We ran LDA on m-Hf0.5Zr0.5O2 in P21/c with Se replacing anions on 1.56% of anion sites (stress-free, one quasi-random Hf16Zr16O63Se cell) (remark: not checked against measurements) and found that its calculated VBM–CBM gap (counting any defect levels) is 2.6 eV.